Compound	Symmetry	Method	Result
MgAgGa2	I4/mmm	r2SCAN	bare intraband plasma frequency ħω_p 7.64 eV; lowest of the three principal unscreened plasma energies 6.59 eV; lowest plasmon energy ħω_pl 12.39 eV; −ε$_1$/ε$_2$ at 633 nm 1.4; solar absorptance α$_s$ (opaque) 15 %; luminous transmittance of a 10 nm thick film 14 %
rhombohedral Be$_9$HfNb$_2$	#166	r2SCAN	bare intraband plasma frequency ħω_p 3.24 eV; lowest of the three principal unscreened plasma energies 2.85 eV; lowest plasmon energy ħω_pl 19.10 eV; −ε$_1$/ε$_2$ at 633 nm 0.08; solar absorptance α$_s$ (opaque) 41 %; luminous transmittance of a 10 nm thick film 25 %
orthorhombic Al$_6$MgPd$_5$	#65	r2SCAN	bare intraband plasma frequency ħω_p 6.29 eV; lowest of the three principal unscreened plasma energies 5.94 eV; lowest plasmon energy ħω_pl 17.11 eV; −ε$_1$/ε$_2$ at 633 nm 0.06; solar absorptance α$_s$ (opaque) 34 %; luminous transmittance of a 10 nm thick film 33 %
orthorhombic Cu$_6$LaNi$_6$	#71	r2SCAN	bare intraband plasma frequency ħω_p 3.57 eV; lowest of the three principal unscreened plasma energies 2.85 eV; lowest plasmon energy ħω_pl 9.51 eV; −ε$_1$/ε$_2$ at 633 nm 0.20; solar absorptance α$_s$ (opaque) 37 %; luminous transmittance of a 10 nm thick film 24 %
tetragonal Pd$_3$Pt$_2$Rh	#123	r2SCAN	bare intraband plasma frequency ħω_p 6.63 eV; lowest of the three principal unscreened plasma energies 6.05 eV; −ε$_1$/ε$_2$ at 633 nm 1.0; solar absorptance α$_s$ (opaque) 21 %; luminous transmittance of a 10 nm thick film 18 %; hyperbolic window width 0.00 eV
rhombohedral Au$_6$SnZn$_8$	#148	r2SCAN	bare intraband plasma frequency ħω_p 5.27 eV; lowest of the three principal unscreened plasma energies 4.68 eV; lowest plasmon energy ħω_pl 11.24 eV; −ε$_1$/ε$_2$ at 633 nm 0.62; solar absorptance α$_s$ (opaque) 29 %; luminous transmittance of a 10 nm thick film 21 %
Y5HgSe4	I4/m	r2SCAN+rVV10	bare intraband plasma frequency ħω_p 2.64 eV; lowest of the three principal unscreened plasma energies 2.53 eV; lowest plasmon energy ħω_pl 15.12 eV; −ε$_1$/ε$_2$ at 633 nm 0.17; solar absorptance α$_s$ (opaque) 52 %; luminous transmittance of a 10 nm thick film 44 %
tetragonal MgPdSi$_2$Sr	#119	r2SCAN	bare intraband plasma frequency ħω_p 4.40 eV; lowest of the three principal unscreened plasma energies 4.31 eV; lowest plasmon energy ħω_pl 14.20 eV; solar absorptance α$_s$ (opaque) 50 %; luminous transmittance of a 10 nm thick film 36 %; hyperbolic window width 0.00 eV
hexagonal In$_6$LaY	#187	r2SCAN	bare intraband plasma frequency ħω_p 3.83 eV; lowest of the three principal unscreened plasma energies 3.38 eV; lowest plasmon energy ħω_pl 12.03 eV; −ε$_1$/ε$_2$ at 633 nm 0.69; solar absorptance α$_s$ (opaque) 31 %; luminous transmittance of a 10 nm thick film 18 %
tetragonal Ir$_3$Pd	#139	r2SCAN	bare intraband plasma frequency ħω_p 6.95 eV; lowest of the three principal unscreened plasma energies 5.06 eV; −ε$_1$/ε$_2$ at 633 nm 0.82; solar absorptance α$_s$ (opaque) 20 %; luminous transmittance of a 10 nm thick film 9 %; hyperbolic window width 0.00 eV
Ba2LaIn3	Cmmm	r2SCAN	bare intraband plasma frequency ħω_p 2.30 eV; lowest of the three principal unscreened plasma energies 1.69 eV; lowest plasmon energy ħω_pl 9.73 eV; −ε$_1$/ε$_2$ at 633 nm 0.43; solar absorptance α$_s$ (opaque) 40 %; luminous transmittance of a 10 nm thick film 29 %
tetragonal AsLaRh	#109	r2SCAN	bare intraband plasma frequency ħω_p 3.04 eV; lowest of the three principal unscreened plasma energies 2.45 eV; lowest plasmon energy ħω_pl 13.55 eV; solar absorptance α$_s$ (opaque) 51 %; luminous transmittance of a 10 nm thick film 28 %; hyperbolic window width 0.00 eV
orthorhombic AgPtY$_2$	#26	r2SCAN	bare intraband plasma frequency ħω_p 3.29 eV; lowest of the three principal unscreened plasma energies 2.84 eV; lowest plasmon energy ħω_pl 11.99 eV; −ε$_1$/ε$_2$ at 633 nm 0.37; solar absorptance α$_s$ (opaque) 41 %; luminous transmittance of a 10 nm thick film 39 %
tetragonal BaPdSiSn$_2$	#107	r2SCAN	bare intraband plasma frequency ħω_p 4.44 eV; lowest of the three principal unscreened plasma energies 3.89 eV; lowest plasmon energy ħω_pl 12.21 eV; solar absorptance α$_s$ (opaque) 42 %; luminous transmittance of a 10 nm thick film 20 %; hyperbolic window width 0.00 eV
tetragonal AlAu$_4$Zn$_3$	#139	r2SCAN	bare intraband plasma frequency ħω_p 8.76 eV; lowest of the three principal unscreened plasma energies 8.55 eV; −ε$_1$/ε$_2$ at 633 nm 0.71; solar absorptance α$_s$ (opaque) 21 %; luminous transmittance of a 10 nm thick film 19 %; hyperbolic window width 0.00 eV
Hf2PdPt	Amm2	r2SCAN	bare intraband plasma frequency ħω_p 3.80 eV; lowest of the three principal unscreened plasma energies 3.43 eV; lowest plasmon energy ħω_pl 13.32 eV; −ε$_1$/ε$_2$ at 633 nm 0.21; solar absorptance α$_s$ (opaque) 43 %; luminous transmittance of a 10 nm thick film 29 %
Sc2Ir5Ge	Pbam	r2SCAN	bare intraband plasma frequency ħω_p 2.84 eV; lowest of the three principal unscreened plasma energies 2.24 eV; lowest plasmon energy ħω_pl 13.53 eV; solar absorptance α$_s$ (opaque) 43 %; luminous transmittance of a 10 nm thick film 16 %; hyperbolic window width 0.00 eV
monoclinic IrPtSe$_4$	#10	r2SCAN+rVV10	bare intraband plasma frequency ħω_p 3.72 eV; lowest of the three principal unscreened plasma energies 2.97 eV; lowest plasmon energy ħω_pl 21.80 eV; solar absorptance α$_s$ (opaque) 51 %; luminous transmittance of a 10 nm thick film 27 %; hyperbolic window width 0.00 eV
orthorhombic HfZr$_5$	#65	r2SCAN	bare intraband plasma frequency ħω_p 5.82 eV; lowest of the three principal unscreened plasma energies 5.49 eV; lowest plasmon energy ħω_pl 8.16 eV; −ε$_1$/ε$_2$ at 633 nm 0.30; solar absorptance α$_s$ (opaque) 36 %; luminous transmittance of a 10 nm thick film 26 %
triclinic IrNbTi$_3$	#2	r2SCAN	bare intraband plasma frequency ħω_p 3.23 eV; lowest of the three principal unscreened plasma energies 2.81 eV; lowest plasmon energy ħω_pl 13.39 eV; −ε$_1$/ε$_2$ at 633 nm 0.06; solar absorptance α$_s$ (opaque) 38 %; luminous transmittance of a 10 nm thick film 17 %
Sc5Ru6Si	Immm	r2SCAN	bare intraband plasma frequency ħω_p 4.17 eV; lowest of the three principal unscreened plasma energies 3.12 eV; lowest plasmon energy ħω_pl 12.02 eV; solar absorptance α$_s$ (opaque) 41 %; luminous transmittance of a 10 nm thick film 35 %; hyperbolic window width 0.00 eV
tetragonal Au$_5$BaCaSi$_2$	#123	r2SCAN	bare intraband plasma frequency ħω_p 4.20 eV; lowest of the three principal unscreened plasma energies 3.42 eV; lowest plasmon energy ħω_pl 11.18 eV; −ε$_1$/ε$_2$ at 633 nm 0.38; solar absorptance α$_s$ (opaque) 47 %; luminous transmittance of a 10 nm thick film 39 %
orthorhombic AuPd$_8$Si$_2$	#71	r2SCAN	bare intraband plasma frequency ħω_p 4.45 eV; lowest of the three principal unscreened plasma energies 4.05 eV; −ε$_1$/ε$_2$ at 633 nm 0.51; solar absorptance α$_s$ (opaque) 34 %; luminous transmittance of a 10 nm thick film 26 %; hyperbolic window width 0.00 eV
tetragonal Ca$_4$LaSe$_5$	#139	r2SCAN+rVV10	bare intraband plasma frequency ħω_p 2.40 eV; lowest of the three principal unscreened plasma energies 0.73 eV; lowest plasmon energy ħω_pl 1.19 eV; threshold photon energy ħω_ib for interband absorption 3.37 eV; optical transparency window width ΔE above the plasmon 2.18 eV; solar absorptance α$_s$ (opaque) 75 %